With DFT (r2SCAN), we obtain for SiGe (F-43m) with Sn on 0.926% of the Ge sites (2.2×10²⁰ cm⁻³) (ordered alloy, periodic array of neutral dopants, at the undoped r2SCAN lattice, no spin-orbit coupling) (remark: not checked against measurements) an electron–dopant coupling strength (RMS matrix element × cell volume, Δk = 0.38 Å⁻¹, 0.00 eV from the CB edge) of 18 eV Å³.
Calculations on As-doped 4H-SiC (P6₃mc, 1.3×10²¹ cm⁻³, 2.78% of Si sites substituted) (dopants: neutral and periodic, site: quasi-cubic, neighbors: 4 C, lattice: undoped r2SCAN, site symmetry: 3m, SOC: off) with TASK on r²SCAN geometries (remark: not checked against measurements; another form is close in energy, and other methods may prefer it) yield an electron–dopant coupling strength (RMS matrix element × cell volume, Δk = 0.79 Å⁻¹, 0.40 eV from the CB edge) of 24 eV Å³.
With HSE06 on r²SCAN geometries, we obtain for InGaZnO₄ (R3m) containing 1.4×10²¹ cm⁻³ of Nb_Zn defects (11.1% of Zn sites) (Ga and Zn ordered into separate layers, periodic impurities in the neutral charge state, lattice vectors from r2SCAN before doping, SOC off) (remark: not checked against measurements; its carriers are neither clearly free nor bound) an electron–dopant coupling strength (RMS matrix element × cell volume, Δk = 0.73 Å⁻¹, 1.51 eV from the CB edge) of 10 eV Å³.
With DFT (r2SCAN), we obtain for Hf-substituted beta-Ga₂O₃ (C2/m, Ga-site fraction 1.67%, dopant concentration 6.3×10²⁰ cm⁻³) (ordered array of neutral impurities, 6 nearest-neighbor O, pure host's r2SCAN lattice, spin-orbit coupling neglected) (remark: not checked against measurements) an electron–dopant coupling strength (RMS matrix element × cell volume, Δk = 0.56 Å⁻¹, 0.92 eV from the CB edge) of 11 eV Å³.
Calculations on beta-Ga₂O₃ (C2/m) containing 1.6×10²¹ sulfur atoms per cubic centimeter in place of 2.78% of its oxygen atoms (periodic array of neutral dopants, site beside 3 Ga (1 of them tetrahedral), at the undoped r2SCAN lattice, no spin-orbit coupling) with DFT (r2SCAN) (remark: not checked against measurements) yield an electron–dopant coupling strength (RMS matrix element × cell volume, Δk = 0.67 Å⁻¹, 1.21 eV from the CB edge) of 15 eV Å³.
With HSE06 on r²SCAN geometries, we obtain for hexagonal ZnO (P63mc) with H substituting for 2.78% of the O atoms (1.2×10²¹ cm⁻³) (non-SOC calculation, ordered array of charge-neutral dopants, undoped r2SCAN cell parameters, dopant point group 3m) (remark: not checked against measurements; another form is close in energy, and other methods may prefer it) an electron–dopant coupling strength (RMS matrix element × cell volume, Δk = 0.60 Å⁻¹, 1.05 eV from the CB edge) of 170 eV Å³.
Calculations on Si3Ge (P-4m2) with As on 3.12% of the Ge sites (3.8×10²⁰ cm⁻³) (ordered alloy, periodic array of neutral dopants, at the undoped r2SCAN lattice, no spin-orbit coupling) with TASK on r²SCAN geometries (remark: not checked against measurements) yield an electron–dopant coupling strength (RMS matrix element × cell volume, Δk = 0.57 Å⁻¹, 0.21 eV from the CB edge) of 41 eV Å³.
Calculations on InGaZnO4 (R3m) with Ta on 25% of the Zn sites (3.1×10²¹ cm⁻³) (crystal with Ga and Zn in separate layers, periodic array of neutral dopants, at the undoped r2SCAN lattice, site symmetry m, no spin-orbit coupling) with DFT (r2SCAN) (remark: not checked against measurements; another form is close in energy, and other methods may prefer it) yield an electron–dopant coupling strength (RMS matrix element × cell volume, Δk = 1.12 Å⁻¹, 2.69 eV from the CB edge) of 39 eV Å³.
Calculations on hexagonal GaN (P63mc) in which Sn substitutes for 2.08% of the Ga (dopant concentration 9.2×10²⁰ cm⁻³) (periodically repeated neutral dopants, lattice constants fixed at the undoped r2SCAN values, no SOC) with TASK on r²SCAN geometries (remark: not checked against measurements) yield an electron–dopant coupling strength (RMS matrix element × cell volume, Δk = 0.61 Å⁻¹, 1.21 eV from the CB edge) of 190 eV Å³.
With DFT (r2SCAN), we obtain for InGaZnO₄:Ta (R3m) at a doping concentration of 7.7×10²⁰ cm⁻³ (6.25% of Ga replaced) (Ga and Zn ordered into separate layers, periodic impurities in the neutral charge state, lattice vectors from r2SCAN before doping, SOC off) (remark: not checked against measurements) an electron–dopant coupling strength (RMS matrix element × cell volume, Δk = 0.60 Å⁻¹, 1.09 eV from the CB edge) of 28 eV Å³.
With LAK on r²SCAN geometries, we obtain for 3C-SiC (F-43m) containing 3.0×10²¹ cm⁻³ of substitutional P_C (6.25% of the C sublattice) (periodically repeated neutral dopants, lattice constants fixed at the undoped r2SCAN values, no SOC) (remark: not checked against measurements) an electron–dopant coupling strength (RMS matrix element × cell volume, Δk = 1.44 Å⁻¹, 0.00 eV from the CB edge) of 79 eV Å³.
Calculations on P-doped Si₃Ge (P-4m2, 2.08% of Si sites substituted, 7.5×10²⁰ cm⁻³) (ordered alloy, periodic array of neutral dopants, site beside 4 Si, at the undoped r2SCAN lattice, site symmetry -42m, no spin-orbit coupling) with HSE06 on r²SCAN geometries (remark: not checked against measurements; another form is close in energy, and other methods may prefer it) yield an electron–dopant coupling strength (RMS matrix element × cell volume, Δk = 0.57 Å⁻¹, 0.21 eV from the CB edge) of 21 eV Å³.